Relaxed structures from a DFT study of the reaction C=C + HBr → C(Br)-CH of one molecule with one C=C bond in hydrogenated amorphous carbon (a-C:H) with 36% H (modelled as C96H54)

They can include metastable forms, forms that only their symmetry keeps from distorting, and reference structures, such as a clean host or a free molecule. Many lattices were held, and may come from another functional. Learned potentials proposed many of the starting structures, and made any amorphous part.

A cell of the film after the reaction (1 Br, 96 C and 55 H atoms), relaxed in r2SCAN+rVV10:
152
Lattice="10.2548 -0.0977 -0.2893 -0.0942 10.4037 0.2877 -0.2813 0.2827 10.4784" pbc="T T T"
C 7.947 1.701 0.372
C 5.561 1.944 0.382
C 8.153 3.018 0.359
C 4.844 5.082 0.49
H 1.786 6.638 0.51
H 2.51 8.958 0.463
C 6.398 10.124 0.542
H 4.341 9.334 0.655
H 10.123 0.38 0.781
C 3.116 1.199 0.77
H 0.859 4.388 0.865
C 4.556 0.975 1.083
H 4.531 5.935 1.09
C 5.039 9.936 1.238
H 7.374 7.676 1.316
H 8.13 9.301 1.316
C 7.734 5.098 1.41
C 0.515 3.607 1.537
C 8.259 0.907 1.64
C 2.507 2.004 1.64
C 4.86 3.985 1.569
C 8.189 3.687 1.695
H 4.967 7.267 1.702
C 7.418 10.034 1.657
C 9.747 0.471 1.809
C 1.143 2.446 1.772
C 5.737 2.746 1.759
H 9.512 8.754 1.836
H 1.349 8.66 2.046
C 9.644 3.717 2.254
C 3.758 3.897 2.331
C 7.084 7.378 2.328
C 4.756 1.713 2.44
H 2.987 4.665 2.367
C 7.406 5.899 2.434
C 5.553 7.663 2.537
C 7.077 2.935 2.584
C 5.351 9.202 2.594
H 9.794 4.703 2.706
H 3.019 7.586 2.704
C 9.844 9.404 2.651
C 0.386 1.615 2.778
C 3.458 2.49 2.776
C 6.768 9.64 2.946
H 1.665 10.103 2.918
C 7.694 1.576 2.977
C 1.087 9.171 2.977
C 9.989 2.619 3.281
H 1.074 1.097 3.447
C 7.573 8.429 3.429
H 3.437 9.87 3.415
C 6.713 0.48 3.623
C 5.13 0.804 3.609
H 1.369 4.049 3.733
C 4.48 9.792 3.704
C 7.187 5.283 3.794
C 5.184 6.911 3.793
C 2.837 7.723 3.771
C 9.02 8.816 3.833
C 8.783 2.051 3.974
C 6.962 3.714 3.963
H 9.194 6.078 4.045
H 9.528 7.854 3.983
C 1.725 8.412 4.093
C 3.119 2.219 4.238
C 5.862 5.846 4.249
H 7.143 8.023 4.337
H 9.164 1.179 4.489
C 0.884 3.387 4.453
C 4.076 7.468 4.629
C 8.456 5.552 4.652
C 5.687 3.637 4.787
C 4.291 1.449 4.872
C 8.123 3.088 4.891
C 2.025 2.526 4.976
C 4.637 8.947 4.986
C 5.186 4.868 5.069
C 9.008 4.282 5.277
C 9.191 9.48 5.259
C 6.832 10.216 5.252
C 5.344 2.383 5.46
C 0.279 4.278 5.542
H 0.691 5.293 5.458
C 1.317 8.565 5.528
C 6.003 9.194 5.569
C 3.617 0.436 5.781
C 3.718 6.629 5.849
H 0.911 7.559 5.76
C 4.143 5.347 5.937
C 0.159 9.405 6.088
C 8.063 10.179 6.131
H 9.617 1.407 6.165
Br 8.267 6.718 6.205
C 3.853 9.41 6.193
C 6.275 1.926 6.303
C 7.695 2.39 6.3
H 8.795 4.429 6.328
C 1.939 2.026 6.429
C 2.542 0.671 6.534
C 8.617 1.136 6.49
H 0.599 3.938 6.53
C 2.517 8.702 6.529
H 3.782 4.702 6.74
H 0.915 2.042 6.794
H 6.06 1.053 6.894
C 2.878 7.262 6.963
C 6.143 8.723 6.985
H 2.489 2.733 7.077
H 1.96 6.675 7.102
H 6.153 7.634 7.092
C 7.464 9.441 7.416
C 8.044 3.214 7.534
C 4.794 9.3 7.495
C 0.494 9.574 7.51
H 8.722 0.983 7.567
C 1.99 9.755 7.56
H 9.114 3.222 7.775
H 4.975 10.329 7.814
H 7.093 10.281 8.007
H 4.576 6.684 8.127
H 6.159 3.748 8.283
C 3.66 7.238 8.311
H 8.482 7.703 8.325
C 7.239 3.78 8.436
C 8.508 8.802 8.363
C 4.02 8.675 8.637
C -0.273 9.295 8.583
C 2.729 9.508 8.895
H 6.354 1.51 9.111
H 3.603 4.574 9.137
H 5.602 5.504 9.081
H 3.056 10.483 9.274
H 8.189 9.024 9.392
H 8.864 4.532 9.52
C 2.928 6.61 9.469
H 4.629 8.68 9.547
C 7.801 4.308 9.73
C 0.39 9.295 9.935
C 3.338 5.239 9.973
H 7.791 6.458 10.027
H 5.638 6.944 10.047
C 1.858 8.846 9.981
H 4.83 2.889 10.112
C 5.757 5.856 10.103
C 2.039 7.358 10.139
C 6.413 1.414 10.197
H 6.303 9.635 10.264
H 2.345 1.116 10.351
C 7.236 5.592 10.411
H 0.319 10.313 10.352
H 2.507 4.776 10.508
H -0.187 8.656 10.618
